tetragonal Rb5AgO2Te (P4/mmm) was studied in r²SCAN+D4 (remark: doubtful), where its direction-averaged hole mass m_h (harmonic mean) equals 2.100 m_0.
Within PBEsol, hexagonal Na2AgAuS2 (P-6m2) is found to have an atomic volume of 20 Å³ per atom.
Within PBEsol, orthorhombic Pb2AlTaO6 (Pmm2) is found to have a direction-averaged hole mass m_h (harmonic mean) of 0.460 m_0.
trigonal ZnHfN2 (P3m1) (uniaxial strain ∥ [0001]: +4.5%) was studied in evGW0@r²SCAN, where its theoretical min. direct gap equals 3.166 eV.
Ti3WAu2 (P4/mmm) was studied in MACE-MPA-0 (machine-learned potential), where its lowest zone-centre optic mode frequency (negative when imaginary) equals 57.81 cm-1.
Within HISS, KLiCu2Br4 (I222) (+1% uniaxial strain along [010]) (remark: without LO-TO splitting) is found to have a highest optical phonon frequency at Γ of 308 cm-1.
Within HSE06, monoclinic ordered LaTa0.5Nb0.5O4 (Cm) is found to have a theoretical energy band gap of 4.5 eV.
Al2SiS (I-42d) was studied in PBEsol, where its average electron effective mass equals 0.32 m_0.